Computed values

DFT (PBEsol) run on Ge₃Si (space group P6₃mc, No. 186), As_{Ge} (next to 1 Ge and 3 Si), -1.6% biaxial strain in the (0001) plane, 1/24 doping finished: lattice parameter along the a axis = 3.903 Å, unit cell dimension c = 13.09 Å, average bond length at the dopant site (4 nearest neighbors) = 2.449 Å, change in average atomic volume = 0.161 %
DFT (PBEsol) run on Pb₃SnSe₂Te₂ (space group C2/m, No. 12) finished: lattice parameter along the a axis = 14.66 Å, b-axis lattice constant = 4.407 Å, unit cell dimension c = 7.599 Å, ρ_calc = 7.918 g/cc, average nearest-neighbor distance = 3.067 Å, angle β between the conventional lattice vectors a and c = 99.87 deg
DFT (PBE) run on SnGe₅N₈ (space group R3̄m, No. 166), Ga_{Ge} (4-fold site), x_Ga = 10% finished: lattice parameter along the a axis = 5.988 Å, unit cell dimension c = 14.76 Å, average bond length at the dopant site (4 nearest neighbors) = 1.988 Å, change in average atomic volume = 0.713 %
DFT (PBE) run on WNbSi₄ (space group P2₁/m, No. 11), (010) slab, d_slab = 6.9 Å (remark: doubtful: it includes the strain energy of another functional's geometry) finished: E_surf = 2.1 J m⁻²
DFT (PBEsol) run on Rh, slab model of the (110) surface, about 13 Å thick, with ruthenium in place of the outermost rhodium finished: electronic DOS in a window of about ±0.2 eV centered on the Fermi energy = 1.473 states/eV per atom
DFT (PBEsol) run on WN (space group P6₃mc, No. 186), (101̄0) slab, d_slab = 10.0 Å finished: E_surf = 1.4 J m⁻²
DFT (PBEsol) run on SiSn (space group P3m1, No. 156), neutral v_{Si} (site 2 of 3), cell size N_atoms = 24 finished: avg. 1NN radial relaxation around the defect (+ outward, − inward) = -0.324 Å, largest displacement magnitude among host-lattice atoms = 0.539 Å
MACE-MPA-0 (machine-learned potential) run on Ti₂LaKO₆ (space group P4/mmm, No. 123), neutral v_{O} (site 3 of 3), vs. pure elements, 40 atoms/cell finished: E_form = 4.6 eV